Computed values

We ran DFT-PBEsol on a neutral potassium vacancy in B6ClK3O10 (R3m) (60-atom supercell) (remark: doubtful: the cell isn't fully relaxed) and found that its total magnetization of the cell is 0.095 μB and its maximum local spin moment is 0.152 μB.
When a neutral Cl interstitial in Rb2PdF2Cl2 (Pmm2) (28-atom cell) is calculated with rVV10, the total magnetization of the cell is 0.999 μB and the maximum local spin moment is 0.238 μB.
We ran optB88-vdW on Zr substituting for Bi in tetragonal zircon BiVO4 (I41/amd) (1 in 6) and found that its total magnetization of the cell is 0.998 μB and its maximum local spin moment is 0.186 μB.
When S substituting for O (site 2 of 2) in KH4MnO2Cl3 (P-1) (1 in 8) is calculated with DFT-r2SCAN, the total magnetization of the cell is 20 μB and the maximum local spin moment is 4.423 μB.
When a gold-on-aluminum substitution (site 4 of 4) in kyanite (Al2O5Si) (1/8 substitution) is calculated with N12, the total magnetization of the cell is 2 μB and the maximum local spin moment is 0.888 μB.
When Al substituting for Cu in H2CuSe2O6 (P21/c) (1 in 4) is calculated with vdW-DF-cx (remark: not the ground state), the total magnetization of the cell is 2 μB and the maximum local spin moment is 0.454 μB.
We ran r²SCAN+D3(BJ) on neutral gallium on the selenium site (site 2 of 4) in Ga8S3Se4Te (P3m1) (48-atom supercell) (remark: doubtful) and found that its total magnetization of the cell is 0.963 μB.
We ran DFT-PBEsol on an antimony-on-tellurium substitution (next to 3 Ge and 2 La) in AgGeLaTe3 (P21/m) (1/12 substitution) (remark: doubtful) and found that its total magnetization of the cell is 0.473 μB and its maximum local spin moment is 0.088 μB.
When C substituting for N (next to 4 Sc and 2 Y) in Y2Sc5AlN8 (C2/m) (1 in 16) is calculated with DFT-r2SCAN, the total magnetization of the cell is 1 μB.
We ran DFT-PBEsol on neutral interstitial fluorine in Ge2InNaO6 pyroxene (40-atom supercell) and found that its total magnetization of the cell is 1 μB and its maximum local spin moment is 0.616 μB.
When a neutral Cs vacancy in CsNaHgTe2 (C2/m) (30-atom cell) is calculated with r²SCAN+D4, the total magnetization of the cell is 0.977 μB and the maximum local spin moment is 0.082 μB.
When a gadolinium-on-tungsten substitution in Ba3O9W2 (R-3c) (1/4 substitution) is calculated with DFT-r2SCAN, the total magnetization of the cell is 4 μB and the maximum local spin moment is 6.823 μB.
When a neutral nitrogen vacancy (site 2 of 6) in ordered Ga0.5Al0.5N (Cm) (36-atom supercell) is calculated with DFT-PBEsol (remark: doubtful: the moment doesn't fit the electron count, so bands are partly filled on this k-mesh), the total magnetization of the cell is 0.615 μB and the maximum local spin moment is 0.079 μB.
We ran DFT-PBEsol on a molybdenum-on-gallium substitution in Ga2S2Te (I41md) (1/16 substitution) (remark: doubtful: the run may have ended in a false, metastable or unconverged electronic or spin state) and found that its total magnetization of the cell is 1 μB and its maximum local spin moment is 0.587 μB.
When a hafnium-on-magnesium substitution in B3 MgSe (1/27 substitution) is calculated with r²SCAN+rVV10 (remark: doubtful: the moment doesn't fit the electron count, so bands are partly filled on this k-mesh), the total magnetization of the cell is 1.752 μB and the maximum local spin moment is 0.929 μB.
When a vanadium-on-tungsten substitution in double perovskite Ba2O6WZn (1/4 substitution) is calculated with DFT-PBEsol (remark: doubtful), the total magnetization of the cell is 0.999 μB.
We ran Hartree-Fock on an indium-on-silicon substitution in MgO4SiZn (C2/m) (1/4 substitution) and found that its total magnetization of the cell is 1 μB and its maximum local spin moment is 0.865 μB.
When a neutral selenium vacancy (site 2 of 2) in Mo4SSe2Te5 (P3m1) (36-atom supercell) is calculated with HISS (remark: doubtful), the total magnetization of the cell is 0.500 μB and the maximum local spin moment is 0.218 μB.
We ran RS-DDH on a neutral aluminum vacancy (site 6 of 6) in Al6As3PSb2 (P3m1) (48-atom supercell) (remark: doubtful) and found that its total magnetization of the cell is 0.500 μB and its maximum local spin moment is 0.090 μB.
We ran LDA+U on a gallium-on-vanadium substitution (site 4 of 4) in F2OV (P1) (1/12 substitution) and found that its total magnetization of the cell is 10 μB and its maximum local spin moment is 1.632 μB.
When Na substituting for Sr in Sr2SnO4 (P42/ncm) (1 in 8) is calculated with optB86b-vdW, the total magnetization of the cell is 1.001 μB and the maximum local spin moment is 0.156 μB.
We ran mBEEF on a neutral indium vacancy in AlInN4Y2 (Pm) (32-atom supercell) and found that its total magnetization of the cell is 3 μB and its maximum local spin moment is 0.521 μB.
When Rb substituting for Cs in Cs2MoF6 (P-3m1) (1 in 6) is calculated with r²SCAN+D3(BJ), the total magnetization of the cell is 6 μB and the maximum local spin moment is 1.253 μB.
When a bismuth-on-indium substitution in wurtzite AsIn (P63mc) (1/18 substitution) is calculated with r²SCAN+D3(BJ) (remark: doubtful), the total magnetization of the cell is 0.126 μB and the maximum local spin moment is 0.016 μB.
We ran DFT-r2SCAN on an antimony-on-silicon substitution in CdCu2Se2SiTe2 (C2) (1/5 substitution) (remark: doubtful: the moment doesn't fit the electron count, so bands are partly filled on this k-mesh) and found that its total magnetization of the cell is 0.500 μB and its maximum local spin moment is 0.075 μB.
When a neutral antimony vacancy (next to 2 Al and 2 In) in Al3AsInSb3 (Pm) (32-atom supercell) is calculated with DFT-PBEsol (remark: doubtful), the total magnetization of the cell is 0.143 μB and the maximum local spin moment is 0.015 μB.
When a copper-on-zinc substitution (site 1 of 3) in Mg2O7Zn5 (Imm2) (1/10 substitution) is calculated with WC, the total magnetization of the cell is 1 μB and the maximum local spin moment is 0.546 μB.
When a chlorine-on-oxygen substitution in CmO2 (Fm-3m) (1/16 substitution) is calculated with LDA+U, the total magnetization of the cell is 49 μB and the maximum local spin moment is 6.452 μB.
We ran DFT-r2SCAN on a neutral rubidium vacancy (site 1 of 3) in FrRb3Te2 (P-4m2) (24-atom supercell) and found that its total magnetization of the cell is 0.996 μB and its maximum local spin moment is 0.157 μB.
When an arsenic-on-sulfur substitution (site 1 of 2) in B2S4Sr (P2/m) (1/16 substitution) is calculated with DFT-r2SCAN, the total magnetization of the cell is 1 μB and the maximum local spin moment is 0.352 μB.
When a zinc-on-tantalum substitution (site 1 of 2) in triclinic BiO4Ta (1/4 substitution) is calculated with DFT-PBEsol, the total magnetization of the cell is 1 μB and the maximum local spin moment is 0.179 μB.
We ran vdW-DF-cx on a germanium-on-gallium substitution in GaNbO4 (I-4) (1/4 substitution) and found that its total magnetization of the cell is 1 μB and its maximum local spin moment is 0.316 μB.